First-principles data

rev-vdW-DF2 predicts that the loss of one Cl atom from adsorbed WCl2 to the W(110) surface, leaving WCl* and Cl* has a d(W–Cl) at the transition state for the bond being cleaved of 3.09 Å, an abs(ν_imag) at the TS, rigid slab of 129 cm⁻¹, a net Bader charge of the adsorbate at the transition state of -0.88 e and a zero-point energy contribution to the forward activation barrier of -0.02 eV.

rev-vdW-DF2 gives adsorbed WO2Cl2 + adsorbed Si → adsorbed WO2Cl + adsorbed SiCl on Si-terminated tetragonal WSi2(112) (remark: the surface itself rearranges) a d(W–Cl) at the transition state for the bond being cleaved of 2.54 Å, a chlorine-silicon distance in the activated complex (bond being formed) of 2.62 Å, an abs(ν_imag) at the TS, rigid slab of 88 cm⁻¹, a net Bader charge of the adsorbate at the transition state of -1.84 e and a zero-point energy contribution to the forward activation barrier of -0.02 eV.